Calculated properties

DFT-r2SCAN predicts that TaRh2Au (space group P4/mmm) has a ΔE_f of -0.4 eV/atom. DFT-r2SCAN predicts that Sc2Fe3Co (space group R-3m) has an unscreened free-electron (Drude) plasma energy of 3.65 eV, a lowest bulk plasmon energy of 9.05 eV, a plasmonic quality factor −ε_1/ε_2 at 633 nm of 0.31, a solar-weighted absorptance of an optically thick sample of 40 %, a daylight transmission at 10 nm thickness of 23 % and a bandwidth of hyperbolic dispersion of 0.00 eV. DFT-r2SCAN gives La8Co3Rh (space group Cm) a 11 component of the elastic stiffness tensor in Voigt notation of 45.2 GPa, a 12 component of the elastic stiffness tensor in Voigt notation of 21.4 GPa, a 13 component of the elastic stiffness tensor in Voigt notation of 19.6 GPa, a 22 component of the elastic stiffness tensor in Voigt notation of 57.1 GPa, a 23 component of the elastic stiffness tensor in Voigt notation of 22.1 GPa and a 33 component of the elastic stiffness tensor in Voigt notation of 54.1 GPa. DFT-r2SCAN predicts that GdRh2B2C (space group I4/mmm) has a density of states at the Fermi level of 0.33 per eV per atom.